First-principles data

| Formula | Symmetry | Functional | Result |
|---|---|---|---|
| Sc₄ZrNi₂Bi | #140 | DFT (r2SCAN) | Bi 6s orbital occupancy per atom 1.6; DOS-weighted average of E − EF over occupied Bi 6s states -11.65 eV; Bi 6p orbital occupancy per atom 4.0; DOS-weighted average of E − EF over occupied Bi 6p states -3.28 eV |
| Ag₃Sn | #25 | DFT (r2SCAN) | Ag 4d orbital occupancy per atom 9.8; DOS-weighted average of E − EF over occupied Ag 4d states -5.00 eV; Sn 5s orbital occupancy per atom 1.6; DOS-weighted average of E − EF over occupied Sn 5s states -7.41 eV; Sn 5p orbital occupancy per atom 3.0; DOS-weighted average of E − EF over occupied Sn 5p states -3.62 eV |
| EuSiTeO6 | P312 | DFT (r2SCAN) | Eu 5d orbital occupancy per atom 0.7; DOS-weighted average of E − EF over occupied Eu 5d states -6.59 eV; Eu 4f orbital occupancy per atom 6.8; DOS-weighted average of E − EF over occupied Eu 4f states -0.17 eV; Si 3p orbital occupancy per atom 0.8; DOS-weighted average of E − EF over occupied Si 3p states -8.50 eV |
| Ta₄NbRu | #123 | DFT (r2SCAN) | Ta 5d orbital occupancy per atom 3.9; DOS-weighted average of E − EF over occupied Ta 5d states -2.19 eV; Nb 4d orbital occupancy per atom 4.4; DOS-weighted average of E − EF over occupied Nb 4d states -1.75 eV; Ru 4d orbital occupancy per atom 7.3; DOS-weighted average of E − EF over occupied Ru 4d states -3.19 eV |
| LiBa2GeH | P21/m | r2SCAN+rVV10 | Ba 5p orbital occupancy per atom 6.0; mean energy of the filled barium 5p states measured from the valence band edge -13.97 eV; Ge 4s orbital occupancy per atom 1.7; mean energy of the filled germanium 4s states measured from the valence band edge -7.05 eV; Ge 4p orbital occupancy per atom 4.4; mean energy of the filled germanium 4p states measured from the valence band edge -0.85 eV |
| Bi₃SbS₆ | #36 | r2SCAN+rVV10 | S 3p orbital occupancy per atom 4.7; mean energy of the filled sulfur 3p states measured from the valence band edge -2.52 eV |
| Ag₄Zn₅Sn | #71 | DFT (r2SCAN) | Sn 5p orbital occupancy per atom 3.4; DOS-weighted average of E − EF over occupied Sn 5p states -2.79 eV |
| Ca3Au14Bi | P3m1 | DFT (r2SCAN) | Au 5d orbital occupancy per atom 9.8; DOS-weighted average of E − EF over occupied Au 5d states -4.51 eV; Bi 6s orbital occupancy per atom 1.9; DOS-weighted average of E − EF over occupied Bi 6s states -10.85 eV; Bi 6p orbital occupancy per atom 3.9; DOS-weighted average of E − EF over occupied Bi 6p states -2.71 eV |
| LiZn₂ReN₄ | #31 | DFT (r2SCAN) | Zn 3d orbital occupancy per atom 9.9; mean energy of the filled zinc 3d states measured from the valence band edge -5.55 eV; Re 5d orbital occupancy per atom 4.3; mean energy of the filled rhenium 5d states measured from the valence band edge -4.50 eV; N 2p orbital occupancy per atom 4.4; mean energy of the filled nitrogen 2p states measured from the valence band edge -2.81 eV |
| Ti4SnPN2 | P-6m2 | DFT (r2SCAN) | P 3p orbital occupancy per atom 3.7; DOS-weighted average of E − EF over occupied P 3p states -3.80 eV; N 2p orbital occupancy per atom 4.1; DOS-weighted average of E − EF over occupied N 2p states -5.59 eV |
| RbEu₂I₅ | #14 | r2SCAN+rVV10 | Rb 4p orbital occupancy per atom 6.0; mean energy of the filled rubidium 4p states measured from the valence band edge -12.42 eV; Eu 5d orbital occupancy per atom 1.3; Eu 4f orbital occupancy per atom 7.0; mean energy of the filled europium 4f states measured from the valence band edge -0.19 eV; I 5p orbital occupancy per atom 5.4 |
| YbTh(PO₄)₂ | #5 | DFT (r2SCAN) | Yb 5d orbital occupancy per atom 0.7; mean energy of the filled ytterbium 5d states measured from the valence band edge -8.00 eV; Yb 4f orbital occupancy per atom 13.9; mean energy of the filled ytterbium 4f states measured from the valence band edge -0.12 eV; Th 6d orbital occupancy per atom 1.2; mean energy of the filled thorium 6d states measured from the valence band edge -8.81 eV |
| BaMnFeF₇ | #15 | r2SCAN+U | F 2p orbital occupancy per atom 5.7; mean energy of the filled fluorine 2p states measured from the valence band edge -4.36 eV |
| LiMgPdSn-type MnCoNiGa | - | DFT (r2SCAN) | Mn 3d orbital occupancy per atom 5.7; DOS-weighted average of E − EF over occupied Mn 3d states -2.49 eV; Co 3d orbital occupancy per atom 7.9; DOS-weighted average of E − EF over occupied Co 3d states -2.01 eV; Ni 3d orbital occupancy per atom 8.8; DOS-weighted average of E − EF over occupied Ni 3d states -2.34 eV |
| SbS₂ | #4 | r2SCAN+rVV10 | Sb 5s orbital occupancy per atom 1.8; mean energy of the filled antimony 5s states measured from the valence band edge -8.31 eV; Sb 5p orbital occupancy per atom 2.4; S 3p orbital occupancy per atom 4.5; mean energy of the filled sulfur 3p states measured from the valence band edge -3.04 eV |
| RbCeGaS₄ | #11 | r2SCAN+rVV10 | Rb 4p orbital occupancy per atom 6.0; mean energy of the filled rubidium 4p states measured from the valence band edge -10.28 eV; Ce 5d orbital occupancy per atom 2.0; Ce 4f orbital occupancy per atom 1.0; mean energy of the filled cerium 4f states measured from the valence band edge -1.24 eV; Ga 4s orbital occupancy per atom 0.9 |
| LaHo2TaO7 | Cmcm | DFT (r2SCAN) | Ta 5d orbital occupancy per atom 2.3; mean energy of the filled tantalum 5d states measured from the valence band edge -3.75 eV; O 2p orbital occupancy per atom 4.9; mean energy of the filled oxygen 2p states measured from the valence band edge -1.94 eV |
| CrFeAl | #107 | DFT (r2SCAN) | Cr 3d orbital occupancy per atom 5.1; DOS-weighted average of E − EF over occupied Cr 3d states -2.10 eV; Fe 3d orbital occupancy per atom 6.9; DOS-weighted average of E − EF over occupied Fe 3d states -2.07 eV; Al 3p orbital occupancy per atom 2.5; DOS-weighted average of E − EF over occupied Al 3p states -3.71 eV |
| La₃RuZn | #2 | DFT (r2SCAN) | La 5d orbital occupancy per atom 2.3; DOS-weighted average of E − EF over occupied La 5d states -1.60 eV; La 4f orbital occupancy per atom 0.2; DOS-weighted average of E − EF over occupied La 4f states -1.48 eV; Ru 4d orbital occupancy per atom 7.4; DOS-weighted average of E − EF over occupied Ru 4d states -2.17 eV |
| ZrNbCu2Ge4 | P4mm | DFT (r2SCAN) | Ge 4s orbital occupancy per atom 1.4; DOS-weighted average of E − EF over occupied Ge 4s states -9.13 eV; Ge 4p orbital occupancy per atom 2.9; DOS-weighted average of E − EF over occupied Ge 4p states -3.62 eV |
| TiVAl₂ | #123 | DFT (r2SCAN) | Ti 3d orbital occupancy per atom 3.0; DOS-weighted average of E − EF over occupied Ti 3d states -1.49 eV; V 3d orbital occupancy per atom 4.0; DOS-weighted average of E − EF over occupied V 3d states -1.87 eV; Al 3p orbital occupancy per atom 2.4; DOS-weighted average of E − EF over occupied Al 3p states -3.37 eV |
| TaNiRuPt | #47 | DFT (r2SCAN) | Ta 5d orbital occupancy per atom 3.8; DOS-weighted average of E − EF over occupied Ta 5d states -3.61 eV; Ni 3d orbital occupancy per atom 8.8; DOS-weighted average of E − EF over occupied Ni 3d states -2.17 eV; Ru 4d orbital occupancy per atom 7.4; DOS-weighted average of E − EF over occupied Ru 4d states -2.77 eV |
| Na₆SnCl₈ | #225 | r2SCAN+rVV10 | Sn 5s orbital occupancy per atom 1.9; mean energy of the filled tin 5s states measured from the valence band edge -4.56 eV; Sn 5p orbital occupancy per atom 1.4; Cl 3p orbital occupancy per atom 5.7; mean energy of the filled chlorine 3p states measured from the valence band edge -2.80 eV |
| NiPdRhS4 | Imma | DFT (r2SCAN) | S 3p orbital occupancy per atom 4.4; DOS-weighted average of E − EF over occupied S 3p states -4.29 eV |